{"compound": "Cs₆K₄Pd₃Pt₂C₁₀", "space_group": "P1", "system": "temperature: 300", "method": "r²SCAN", "r2SCAN Boltzmann-transport lattice thermal conductivity κ_l along the best-conducting direction at 300 K [W m⁻¹ K⁻¹]": 5.97, "average lattice thermal conductivity κ_L at 300 K without isotope scattering (Boltzmann transport equation, r2SCAN) [W m⁻¹ K⁻¹]": 2.37, "fractional four-phonon contribution to the inverse lifetime of heat-carrying phonons at 300 K from Boltzmann transport theory at the r2SCAN level [%]": 20.0, "MFP below which phonons contribute 50% of κ_lat at 300 K (r²SCAN, BTE) [nm]": 14.9, "κ_lat along the a axis at 300 K from the phonon Boltzmann equation in r2SCAN [W m⁻¹ K⁻¹]": 3.12, "lattice contribution to the thermal conductivity along b at 300 K (Boltzmann transport, r2SCAN meta-GGA) [W m⁻¹ K⁻¹]": 3.18}
{"compound": "Zn₂GeS₄", "space_group": "I4̄", "method": "an optimally tuned hybrid with spin-orbit coupling", "calculated band gap E_g [eV]": 3.55}
{"compound": "NaSmRhTaO6", "space_group": "P21/m", "method": "r²SCAN", "formation energy per atom [eV per atom]": -2.64}
{"compound": "ZnBeSeS", "space_group": "R3m", "system": "temperature: 300", "method": "Boltzmann equation in r²SCAN+rVV10", "average κ_lat (r2SCAN+vdW, 300 K) [W m⁻¹ K⁻¹]": 30.5, "worst-direction phonon thermal conductivity k_ph at 300 K (Boltzmann transport, r2SCAN) [W m⁻¹ K⁻¹]": 26.77, "ratio of largest to smallest principal lattice thermal conductivity at 300 K from the phonon Boltzmann equation at the r²SCAN level": 1.21, "⟨Γ/ω⟩ (phonon BTE, r2SCAN, 300 K) [%]": 0.62, "fraction of the phonon thermal conductivity carried by interband tunneling at 300 K (r2SCAN BTE) [%]": 0.28}